Computed values

DFT-r2SCAN run on underdense amorphous InGaZnO4 of density 5.53 g/cm³, O atom (bonded to 3 In and 1 Ga; 2.43 Å from the defect) at an O vacancy (charge 0; the missing O was bonded to 3 In and 1 Ga; nearest metals In at 1.5 Å, Ga at 1.8 Å, In at 2.6 Å, In at 2.7 Å and Ga at 3.2 Å) (remark: not checked against measurements; a learned potential made the glass; includes a lasting rearrangement of the glass; with the core hole its sign may differ) finished: O 1s binding energy shift without final-state effects, relative to the O average in the defect-free film = 0.44 eV, O 1s BE shift (initial state only, same atom, defective minus pristine) = 0.23 eV